Task: estimate the r²SCAN result for the (201) surface of NdMg₄Ga₂ intermetallic (P4₂/mnm, No. 136).
Answer: surface formation energy 0.93 J/m²

Task: estimate the r²SCAN+rVV10 result for Sc₃PbO (scandium lead oxide) (Pm3̄m, No. 221).
Answer: volume per atom 17.6 Å³/atom

Task: estimate the an optimally tuned hybrid (PBE-based) result for Ge(OH)Br (P-1).
Answer: tuned fraction of short-range exact exchange 38.7 % and spread of the WF selected for tuning 1.90 Å²

Task: estimate the r²SCAN result for the (202̄1) surface of ScMn₆Si₆ (scandium manganese silicide) (P6/mmm, No. 191).
Answer: surface formation energy 1.99 J/m²

Task: estimate the r²SCAN result for Ti₃NbAl₂ intermetallic (P3̄m1, No. 164) (remark: the magnetic order is undecided).
Answer: net magnetic moment μ 0.02 μB/atom

Q: What does r²SCAN+U give for quadruple perovskite NdCu₃Fe₄O₁₂?
A: The ΔEf is -1.57 eV/atom.

Q: What does r²SCAN give for the (010) surface of Nb₅Sn intermetallic (Cmmm, No. 65)?
A: The surface formation energy is 1.79 J/m².

Task: estimate the r²SCAN result for UPd₆Cu intermetallic (P4/mmm, No. 123).
Answer: highest magnetic moment on any atom 1.54 Bohr magnetons, volume magnetization μ0M 0.00 T, magnitude of the spin polarisation of the Fermi-level density of states 0.00 % and energetic preference for ferromagnetism over the lowest-lying alternative ordering -20 meV per magnetic atom